compound  symmetry  theory  result
AsP2Sn3  I4/mmm, No. 139  r²SCAN  band center ε_4p − EF of occupied As states -3.47 eV; phosphorus 3p occupation number per atom 3.7; band center ε_3p − EF of occupied P states -3.40 eV
CLa3Pb  Pm-3m, No. 221  r²SCAN  band center ε_6p − EF of occupied Pb states -1.75 eV; carbon 2p occupation number per atom 3.1; band center ε_2p − EF of occupied C states -1.89 eV
Br4ClMnTl2  P4/mmm, No. 123  r2SCAN+U+rVV10  band center ε_4p − EF of occupied Br states -1.95 eV; chlorine 3p occupation number per atom 5.5; band center ε_3p − EF of occupied Cl states -3.12 eV
BeCoNpP2  I-4m2, No. 119  r²SCAN  band center ε_3p − EF of occupied P states -4.53 eV
ordered YTe0.75S0.25  R-3m, No. 166  r2SCAN+rVV10  band center ε_3p − EF of occupied S states -5.63 eV
AuLaSe  P4/nmm, No. 129  r2SCAN+rVV10  band center ε_4p − EF of occupied Se states -3.18 eV
GeLa2Sb  Cmcm, No. 63  r2SCAN+rVV10  band center ε_4p − EF of occupied Ge states -2.13 eV; antimony 5s occupation number per atom 1.5; band center ε_5s − EF of occupied Sb states -8.87 eV; antimony 5p occupation number per atom 3.6; band center ε_5p − EF of occupied Sb states -2.09 eV
Ag6SnTe4  Fmm2, No. 42  r2SCAN+rVV10  band center ε_5s − EF of occupied Te states -11.65 eV; tellurium 5p occupation number per atom 4.6; band center ε_5p − EF of occupied Te states -3.11 eV
AmLi4Sb2  R-3m, No. 166  r²SCAN  band center ε_5p − EF of occupied Sb states -2.51 eV
Ag4Bi3InS8  R-3m, No. 166  r²SCAN  band center ε_5s − EF of occupied In states -6.37 eV; indium 5p occupation number per atom 1.5; sulfur 3p occupation number per atom 4.8; band center ε_3p − EF of occupied S states -3.18 eV
AmCoFrSe3  Cmcm, No. 63  r2SCAN+rVV10  band center ε_4p − EF of occupied Se states -2.54 eV
Cu2AlSe2S  Cc  r²SCAN  band center ε_3p − EF of occupied S states -3.83 eV
Ta2V4C3As3  C2/c  r²SCAN  band center ε_4s − EF of occupied As states -12.02 eV; arsenic 4p occupation number per atom 3.7; band center ε_4p − EF of occupied As states -4.24 eV
BrHgIn  P4/nmm, No. 129  r2SCAN+rVV10  band center ε_4p − EF of occupied Br states -3.97 eV
Al5Ba5Sb  P-6m2, No. 187  r²SCAN  band center ε_5p − EF of occupied Sb states -2.17 eV
Y8P3Se4S  R-3m  r²SCAN  band center ε_3p − EF of occupied S states -5.44 eV
Hf2P4ScZr  P2/m, No. 10  r²SCAN  band center ε_3p − EF of occupied P states -4.15 eV
AsLa4SbSe2  P2/m, No. 10  r2SCAN+rVV10  band center ε_4p − EF of occupied Se states -4.25 eV
As2S3Sn6Te  C2/m, No. 12  r2SCAN+rVV10  band center ε_3p − EF of occupied S states -3.69 eV
Ag2InS3  Cc, No. 9  r²SCAN  band center ε_3p − EF of occupied S states -2.84 eV
AgLa2Te4  P21/m, No. 11  r2SCAN+rVV10  band center ε_5s − EF of occupied Te states -11.58 eV; tellurium 5p occupation number per atom 4.5; band center ε_5p − EF of occupied Te states -3.12 eV
Bi2In  P21/m, No. 11  r2SCAN+rVV10  band center ε_6p − EF of occupied Bi states -2.58 eV
K3Sc3CrTe8  R-3m  r2SCAN+rVV10  band center ε_5s − EF of occupied Te states -10.37 eV; tellurium 5p occupation number per atom 4.7; band center ε_5p − EF of occupied Te states -1.93 eV
BiLa5S4  C2/m, No. 12  r2SCAN+rVV10  band center ε_6p − EF of occupied Bi states -2.31 eV; sulfur 3p occupation number per atom 4.5; band center ε_3p − EF of occupied S states -4.59 eV